Simulation summary

compound	space group	method	result
Al$_3$Si	Pm$\bar{3}$m	r²SCAN	ω$_p$ 11.97 eV; root mean square (RMS) electron velocity on the Fermi surface 14.5 ×10⁵ m/s; bulk resistivity × electron mean free path 5.17 ×10⁻¹⁶ Ω m²
BaMg$_2$Zn	R3m	r²SCAN	ω$_p$ 3.65 eV; root mean square (RMS) electron velocity on the Fermi surface 5.12 ×10⁵ m/s; bulk resistivity × electron mean free path 22.0 ×10⁻¹⁶ Ω m²; min. plasma freq. 2.44 eV; maximum plasma frequency 4.13 eV; ρλ product along the best axis 18.9 ×10⁻¹⁶ Ω m²
Ti3SiN	Cmcm	r²SCAN	ω$_p$ 3.42 eV; root mean square (RMS) electron velocity on the Fermi surface 3.53 ×10⁵ m/s; bulk resistivity × electron mean free path 15.6 ×10⁻¹⁶ Ω m²; min. plasma freq. 2.16 eV; maximum plasma frequency 4.75 eV; ρλ product along the best axis 8.52 ×10⁻¹⁶ Ω m²
Ru3Ir5	Pmm2	r²SCAN	ω$_p$ 6.82 eV; root mean square (RMS) electron velocity on the Fermi surface 5.15 ×10⁵ m/s; bulk resistivity × electron mean free path 6.03 ×10⁻¹⁶ Ω m²; min. plasma freq. 5.85 eV; maximum plasma frequency 7.48 eV; ρλ product along the best axis 5.05 ×10⁻¹⁶ Ω m²
Sr$_2$YScS$_4$	P2/m	r²SCAN	ω$_p$ 4.02 eV; root mean square (RMS) electron velocity on the Fermi surface 5.88 ×10⁵ m/s; bulk resistivity × electron mean free path 18.8 ×10⁻¹⁶ Ω m²; min. plasma freq. 3.45 eV; maximum plasma frequency 4.36 eV; ρλ product along the best axis 16.4 ×10⁻¹⁶ Ω m²
Ca$_5$Cu$_3$	P4/mmm	r²SCAN	ω$_p$ 4.55 eV; root mean square (RMS) electron velocity on the Fermi surface 5.13 ×10⁵ m/s; bulk resistivity × electron mean free path 13.7 ×10⁻¹⁶ Ω m²; min. plasma freq. 4.49 eV; maximum plasma frequency 4.67 eV; ρλ product along the best axis 13.0 ×10⁻¹⁶ Ω m²
Ca$_2$Ni$_6$P$_5$	I4/mmm	r²SCAN	ω$_p$ 4.10 eV; root mean square (RMS) electron velocity on the Fermi surface 4.04 ×10⁵ m/s; bulk resistivity × electron mean free path 12.3 ×10⁻¹⁶ Ω m²; min. plasma freq. 3.20 eV; maximum plasma frequency 4.48 eV; ρλ product along the best axis 10.5 ×10⁻¹⁶ Ω m²
PdGe	P6$_3$/mmc	r²SCAN	ω$_p$ 7.19 eV; root mean square (RMS) electron velocity on the Fermi surface 9.30 ×10⁵ m/s; bulk resistivity × electron mean free path 9.15 ×10⁻¹⁶ Ω m²; min. plasma freq. 6.85 eV; maximum plasma frequency 7.36 eV; ρλ product along the best axis 9.14 ×10⁻¹⁶ Ω m²
Sc$_6$P$_2$OS$_3$	C2/m	r²SCAN	ω$_p$ 3.01 eV; root mean square (RMS) electron velocity on the Fermi surface 4.20 ×10⁵ m/s; bulk resistivity × electron mean free path 24.4 ×10⁻¹⁶ Ω m²; min. plasma freq. 2.49 eV; maximum plasma frequency 3.38 eV; ρλ product along the best axis 21.0 ×10⁻¹⁶ Ω m²
Ca$_3$UZr$_2$N$_6$	C2/m	r²SCAN	ω$_p$ 2.52 eV; root mean square (RMS) electron velocity on the Fermi surface 3.62 ×10⁵ m/s; bulk resistivity × electron mean free path 29.2 ×10⁻¹⁶ Ω m²; min. plasma freq. 2.13 eV; maximum plasma frequency 3.08 eV; ρλ product along the best axis 21.7 ×10⁻¹⁶ Ω m²
Ca$_2$Zn$_3$Ga$_2$	C2/m	r²SCAN	ω$_p$ 5.17 eV; root mean square (RMS) electron velocity on the Fermi surface 7.14 ×10⁵ m/s; bulk resistivity × electron mean free path 14.1 ×10⁻¹⁶ Ω m²; min. plasma freq. 3.84 eV; maximum plasma frequency 5.95 eV; ρλ product along the best axis 10.9 ×10⁻¹⁶ Ω m²
Ca$_2$LaNi$_9$	R$\bar{3}$m	r²SCAN	ω$_p$ 2.82 eV; root mean square (RMS) electron velocity on the Fermi surface 2.68 ×10⁵ m/s; bulk resistivity × electron mean free path 18.3 ×10⁻¹⁶ Ω m²; min. plasma freq. 2.60 eV; maximum plasma frequency 2.92 eV; ρλ product along the best axis 17.2 ×10⁻¹⁶ Ω m²
C$_{24}$H$_{12}$Cl$_4$FeO$_{10}$S$_8$	C2/m	r²SCAN+rVV10	ω$_p$ 0.85 eV; root mean square (RMS) electron velocity on the Fermi surface 1.64 ×10⁵ m/s; bulk resistivity × electron mean free path 147 ×10⁻¹⁶ Ω m²; min. plasma freq. 0.03 eV; maximum plasma frequency 1.40 eV; ρλ product along the best axis 66.1 ×10⁻¹⁶ Ω m²
YScSeS	R3m	r²SCAN	ω$_p$ 1.30 eV; root mean square (RMS) electron velocity on the Fermi surface 3.16 ×10⁵ m/s; bulk resistivity × electron mean free path 96.7 ×10⁻¹⁶ Ω m²; min. plasma freq. 1.06 eV; maximum plasma frequency 1.40 eV; ρλ product along the best axis 82.2 ×10⁻¹⁶ Ω m²
Ca$_2$Cu$_6$Ge$_5$	I4/mmm	r²SCAN	ω$_p$ 5.26 eV; root mean square (RMS) electron velocity on the Fermi surface 7.29 ×10⁵ m/s; bulk resistivity × electron mean free path 13.6 ×10⁻¹⁶ Ω m²; min. plasma freq. 4.41 eV; maximum plasma frequency 5.63 eV; ρλ product along the best axis 11.9 ×10⁻¹⁶ Ω m²
GdCrB$_4$	Pbam	r²SCAN	ω$_p$ 0.88 eV; root mean square (RMS) electron velocity on the Fermi surface 2.40 ×10⁵ m/s; bulk resistivity × electron mean free path 161 ×10⁻¹⁶ Ω m²; min. plasma freq. 0.77 eV; maximum plasma frequency 0.98 eV; ρλ product along the best axis 132 ×10⁻¹⁶ Ω m²
Ca$_3$Ni$_3$Si$_2$	Pnma	r²SCAN	ω$_p$ 2.27 eV; root mean square (RMS) electron velocity on the Fermi surface 2.73 ×10⁵ m/s; bulk resistivity × electron mean free path 28.2 ×10⁻¹⁶ Ω m²; min. plasma freq. 1.14 eV; maximum plasma frequency 3.18 eV; ρλ product along the best axis 14.8 ×10⁻¹⁶ Ω m²
Ba$_6$AuAs$_2$N	P2$_1$/c	r²SCAN+rVV10	ω$_p$ 0.70 eV; root mean square (RMS) electron velocity on the Fermi surface 1.97 ×10⁵ m/s; bulk resistivity × electron mean free path 207 ×10⁻¹⁶ Ω m²; min. plasma freq. 0.42 eV; maximum plasma frequency 0.98 eV; ρλ product along the best axis 112 ×10⁻¹⁶ Ω m²
LuAu$_4$	I4/m	r²SCAN	ω$_p$ 5.14 eV; root mean square (RMS) electron velocity on the Fermi surface 8.26 ×10⁵ m/s; bulk resistivity × electron mean free path 16.6 ×10⁻¹⁶ Ω m²; min. plasma freq. 5.06 eV; maximum plasma frequency 5.18 eV; ρλ product along the best axis 16.0 ×10⁻¹⁶ Ω m²
Hf$_3$InC	Cmcm	r²SCAN	ω$_p$ 4.06 eV; root mean square (RMS) electron velocity on the Fermi surface 4.80 ×10⁵ m/s; bulk resistivity × electron mean free path 15.0 ×10⁻¹⁶ Ω m²; min. plasma freq. 2.41 eV; maximum plasma frequency 5.52 eV; ρλ product along the best axis 8.32 ×10⁻¹⁶ Ω m²
La3Pt2Cu2Ge4	Immm	r²SCAN	ω$_p$ 3.16 eV; root mean square (RMS) electron velocity on the Fermi surface 3.52 ×10⁵ m/s; bulk resistivity × electron mean free path 19.1 ×10⁻¹⁶ Ω m²; min. plasma freq. 2.79 eV; maximum plasma frequency 3.39 eV; ρλ product along the best axis 16.7 ×10⁻¹⁶ Ω m²
WC-type TaAs	-	r²SCAN	ω$_p$ 1.94 eV; root mean square (RMS) electron velocity on the Fermi surface 4.23 ×10⁵ m/s; bulk resistivity × electron mean free path 61.5 ×10⁻¹⁶ Ω m²; min. plasma freq. 1.68 eV; maximum plasma frequency 2.37 eV; ρλ product along the best axis 43.6 ×10⁻¹⁶ Ω m²
Rh$_7$Al	Fm$\bar{3}$m	r²SCAN	ω$_p$ 7.41 eV; root mean square (RMS) electron velocity on the Fermi surface 5.55 ×10⁵ m/s; bulk resistivity × electron mean free path 5.26 ×10⁻¹⁶ Ω m²
Y$_2$Au$_3$Al$_5$	Ibam	r²SCAN	ω$_p$ 3.74 eV; root mean square (RMS) electron velocity on the Fermi surface 5.42 ×10⁵ m/s; bulk resistivity × electron mean free path 20.6 ×10⁻¹⁶ Ω m²; min. plasma freq. 3.58 eV; maximum plasma frequency 3.86 eV; ρλ product along the best axis 19.7 ×10⁻¹⁶ Ω m²